| Crystal | System | Functional | Remark | Result | experiment |
|---|---|---|---|---|---|
| a-ScTaO4 deposited on monolayer MoS2 | - | r²SCAN with hybrid band edges | a learned potential made the glass; this method failed its lab check | electron barrier 1.672 eV; hole barrier 1.987 eV | - |
| BiSe2 (100)/Ba3Nb2O8 (01-12) interface | - | r²SCAN+rVV10 | - | work of separation 0.60 J/m²; shortest distance across 2.26 Å; interface dipole 0.73 eV | - |
| interstitial Cl atom at the interface between C54-TiSi2(311) and the Si(111) substrate | 1.3×10¹⁴ per cm² | HSE06 hybrid DFT | another sort of site lies lower; an idealized interface; the same calculation in r2SCAN failed its lab check | shift of the electron barrier (doped less clean) -0.01 eV | - |
| Cu on CdTe(110) | - | r²SCAN with HSE06 band edges | this method failed a lab check: a barrier's change between two contacts on one III–V crystal; this method failed a lab check: a barrier's change between two nitrides or other such compounds on Si or Ge | electron barrier 0.14 eV; hole barrier 1.10 eV | Cu on CdTe: Schottky barrier for electrons 0.82 eV (300 K, n-type), Schottky barrier for holes 0.65 eV (p-type, Br2-methanol-etched surface) |
| Ca4As2O (001)/BaHCl (001) interface | - | r²SCAN+rVV10 | - | work of separation 0.82 J/m²; shortest distance across 2.68 Å; interface dipole -0.73 eV | - |
| Rh(001) on PdSi(111) (MnP structure) | - | r²SCAN+rVV10 | - | spacing 1.44 Å | - |
| α-Ga2O3 (0001) covered by YB2 | - | r2SCAN meta-GGA | - | interface energy -3.02 J/m² | - |
| GaN (000-1) covered by RuZn3 | - | r²SCAN with HSE06 band edges | this method failed its lab check | electron barrier 1.78 eV; hole barrier 1.38 eV | - |